Simulation summary

Na2ZnSi2O6 [Fdd2] was studied in r2SCAN meta-GGA, where its rms displacement of Na along the a axis at 298 K equals 0.113 Å, its rms displacement u_rms of Na along [010] at T = 298 K equals 0.105 Å, its √⟨u_c²⟩ of Na at 298 K equals 0.144 Å, its rms displacement of Zn along the a axis at 298 K equals 0.090 Å, its rms displacement u_rms of Zn along [010] at T = 298 K equals 0.084 Å and its √⟨u_c²⟩ of Zn at 298 K equals 0.096 Å. Within r²SCAN+SOC, ordered SnSe₀.₂₅S₀.₇₅ [No. 6] (remark: The undoped crystal's own electrons and holes change the coefficient by 10 μV/K or more up to 10¹⁸ per cm³ at 900 K, and the second set's often at heavier doping and lower temperature too. Those values hang on the gap, and on giving electrons and holes the same relaxation time. r2SCAN usually makes a gap too narrow. HSE06 gives these bands a gap of 0.99 eV) is found to have an intrinsic S(600 K) along the σ_max axis of -13 μV K⁻¹. Within r²SCAN with HSE06 band edges, a Caᵢ center in scheelite-type calcium selenate (μ_i fixed by the host's decomposition phases) (remark: further charges may be stable) is found to have a formation energy at the VBM for charge state +2 of -1.01 eV. Hole carriers in cubic ruthenium diselenide was studied in HSE06+SOC, where its S at carrier concentration 1e+18 cm⁻³ and T = 900 K equals 646 μV K⁻¹, its S at carrier concentration 1e+19 cm⁻³ and T = 900 K equals 714 μV K⁻¹, its S at carrier concentration 1e+20 cm⁻³ and T = 900 K equals 519 μV K⁻¹ and its S at carrier concentration 1e+21 cm⁻³ and T = 900 K equals 321 μV K⁻¹. Within r²SCAN+rVV10 with HSE06 band edges, the yttrium scandate (001)/bismuth oxyiodide (001) heterojunction (remark: this method missed its lab check) is found to have a CBM of the film relative to the substrate of 5.11 eV. WNiIr [Imm2] was studied in r2SCAN meta-GGA, where its main component V_zz of the EFG tensor at Ir equals 10.5 ×10²¹ V/m², its Ir-site field-gradient asymmetry parameter equals 0.23, its magnitude of e²qQ/h at the Ir site equals 207 MHz and its maximum iridium nuclear quadrupole resonance (NQR) frequency equals 104 MHz. cesium mercury zinc chloride (CsHgZnCl₅) [No. 15] was studied in r²SCAN+rVV10, where its magnitude of e²qQ/h at the Hg site equals 227 MHz and its maximum mercury nuclear quadrupole resonance (NQR) frequency equals 121 MHz. Within r²SCAN+rVV10, single-layer antimonene on a tantalum carbide (100) electrode is found to have a vacuum-level shift ΔE_vac upon sheet adsorption of 0.322 eV. A Sb_Sn center in yttrium tin fluoride (YSnF₇) [No. 14] (defect formation energy minimized over growth conditions) was studied in r²SCAN with HSE06 band edges, where its formation energy (E_F = E_g/2) equals -0.35 eV. Within r²SCAN+SOC, SnBS₃ [No. 14] is found to have a number density of carriers of each sign without doping at 900 K of 2.1e+15 cm⁻³. A Snᵢ center in tin(IV) iodate [No. 2] was studied in r²SCAN+rVV10 with HSE06 band edges (remark: further charges may be stable), where its free-to-bound emission linewidth at 300 K (hole capture in charge state +3) equals 0.61 eV. Within r²SCAN+SOC, iron palladium arsenide (FePd₅As) [No. 123] is found to have a MAE density of -0.22 MJ/m³ and an anisotropy energy E_ani of -0.14 meV per magnetic atom. AuSbTeO₆ [No. 163] was studied in r2SCAN meta-GGA, where its main component V_zz of the EFG tensor at Au equals -4.94 ×10²¹ V/m², its Au-site field-gradient asymmetry parameter equals 0.00, its magnitude of e²qQ/h at the Au site equals 65.3 MHz and its maximum gold nuclear quadrupole resonance (NQR) frequency equals 32.6 MHz. Within r2SCAN meta-GGA, intermetallic V₂AuAl [No. 139] is found to have a main component V_zz of the EFG tensor at Au of -26.1 ×10²¹ V/m² and an Au-site field-gradient asymmetry parameter of 0.00. titanium(IV) sulfite [No. 14] (temperature: 300 K) was studied in r²SCAN+U, where its κ_lat (a axis) equals 2.6 W/(m·K), its κ_L,b equals 2.0 W/(m·K) and its phonon thermal conductivity parallel to c equals 1.3 W/(m·K). lithium disilicate [No. 37] was studied in r2SCAN meta-GGA, where its powder SHG coefficient equals 0.11 pm/V and its largest nonlinear optical coefficient d with fundamental and second harmonic polarised in the same direction equals 0.18 pm/V.